Simulation summary

non-crystalline Ga-Zn oxide of metal composition Ga:Zn = 2:1, Ga atom (bonded to 4 O; 3.93 Å from the defect) at an O vacancy holding two H (charge +2; as one H on metal and a hydroxyl; the missing O was bonded to 2 Ga and 2 Zn; nearest metals Ga at 1.9 Å, Zn at 1.9 Å, Ga at 2.4 Å, Zn at 2.5 Å and Zn at 3.3 Å) by HSE06 on r²SCAN geometries (remark: such values missed their lab check; a learned potential made the glass; the sign means little, as η is near 1) → quadrupole coupling C_Q of ⁷¹Ga -14.6 MHz
non-crystalline Ga-Zn oxide of metal composition Ga:Zn = 5:1, Ga atom (bonded to 4 O at 1.83 to 1.87 Å) (the highest in coupling of 3 such), melt-quench model no. 4, without defects by r²SCAN with semicore states (remark: such values missed their lab check; a learned potential made the glass) → quadrupole coupling C_Q of ⁷¹Ga 15.8 MHz
non-crystalline In–Ga–Zn oxide with [In]:[Ga]:[Zn] = 2:3:1, Ga atom (bonded to 5 O; 3.91 Å from the defect) at an O vacancy with one H 2.0 Å away (charge -1; as H on metal; the missing O was bonded to 1 In and 2 Ga; the metals nearest to the vacant site are In at 1.5 Å, Ga at 2.0 Å, Ga at 2.6 Å, Zn at 3.3 Å and Ga at 3.4 Å) by HSE06 on r²SCAN geometries (remark: such values missed their lab check; a learned potential made the glass; it may ionize in a larger cell; metals trap two of the electrons, and in HSE06 such forms are almost never as stable as charge +1) → quadrupole coupling C_Q of ⁷¹Ga 17.7 MHz
amorphous Ga-Zn oxide (Ga:Zn = 1:1), Ga atom (bonded to 4 O; 3.28 Å from the defect) at interstitial H (charge -1; as H on metal; nearest metals Zn at 1.7 Å, Zn at 1.7 Å, Zn at 3.2 Å, Ga at 3.3 Å and Ga at 3.3 Å) by LAK on r²SCAN geometries (remark: such values missed their lab check; a learned potential made the glass; usually not the lowest form at this charge) → quadrupole coupling C_Q of ⁷¹Ga -22.3 MHz